Simulation summary

Formula & Symmetry & System & experiment & Method & Remark & Result \\
\hline
AlAg$_2$Co & P3m1, trigonal & under 15 GPa & - & DFT (PBEsol) & - & V/N 13.3 Å^3/atom \\
galena (lead(II) sulfide) & - & uniaxial strain ∥ [001]: +1.6% & PbS (Fm-3m): electron mass 0.16 m_e (300 K, n-type, 1-17e17 cm-3, apparent Faraday mass assuming spherical energy surfaces, Faraday rotation) & GLLB-SC & - & electron effective mass 0.20 m_0 \\
ordered Ge$_{2.5}$Si$_{0.5}$N$_4$ & R$\bar{3}$m, rhombohedral & - & - & PET-OMat-S (machine-learned potential) & - & lowest optical phonon frequency at Γ (imaginary shown as negative) 147.7 1/cm \\
Ta2WRu9 & P4/mmm & - & - & DFT (PBEsol) & - & V/N 14.2 Å^3/atom \\
Mn$_3$SO$_6$ & R3, rhombohedral & - & - & PET-OMat-S (machine-learned potential) & - & arithmetic mean of the Voigt and Reuss shear moduli 58.22 GPa; modulus of elasticity (Hill average) 152.2 GPa; elastic constant C$_{11}$ 264.4 GPa; elastic constant C$_{12}$ 129.7 GPa; elastic constant C$_{13}$ 70.55 GPa; elastic constant C$_{33}$ 167.5 GPa \\
Sn$_8$AuCu & C222, orthorhombic & - & - & r2SCAN meta-GGA & doubtful & DOS within ~0.2 eV of E$_F$ 0.415 states/eV per atom \\
Ni2AsBr & P-6m2 & - & - & r2SCAN meta-GGA & - & V/N 16.4 Å^3/atom \\
Ta2Nb2WC5 & Imm2 & - & - & DFT (PBEsol) & doubtful: it includes the strain energy of another functional's geometry & formation enthalpy -0.49 eV atom⁻¹ \\
CrTiC$_2$ & R$\bar{3}$m, rhombohedral & +0.75% equibiaxial strain in (11$\bar{2}$0) & - & DFT (PBEsol) & - & DOS within ~0.2 eV of E$_F$ 0.478 states/eV per atom; average Fermi velocity 2.861 10⁵ m/s; strain energy E$_s$ 1.928 meV atom⁻¹; avg. in-plane stress (+ = tension) 4.706 GPa \\
PtCr$_3$B$_2$C & Cmcm, orthorhombic & - & - & DFT (PBE) & - & magnetic moment 0.00 μB/atom \\
Ti$_2$CS$_2$ & I4/mmm, tetragonal & under 6 GPa & - & r2SCAN+rVV10 & doubtful & DOS within ~0.2 eV of E$_F$ 0.259 states/eV per atom \\
Zn2GeP2Br2 & C2 & - & - & PET-OMat-S+D3(BJ) (machine-learned potential) & - & V/N 23.7 Å^3/atom \\
VTa$_2$Mg$_2$O$_8$ & C2/c, monoclinic & - & - & r2SCAN meta-GGA & - & magnetic moment 0.00 μB/atom \\
AlIn$_3$Cu$_4$O$_8$ & P2/m, monoclinic & - & - & DFT-LDA & - & electron effective mass 0.47 m_0 \\
MgGeSe$_3$ & - & ultrathin sheet, at the lattice parameters of CdGeSe$_3$ & - & DFT (PBEsol) & - & theoretical band gap 0.00 eV \\
half-Heusler BiPtEr & - & - & - & DFT (PBE) & - & crystallographic density D$_x$ 12.18 g/cm³; nearest-neighbor distance averaged over all atoms 2.935 Å; unit cell dimension a 6.779 Å; average distance from the Er site to its 4 nearest neighbors 2.935 Å \\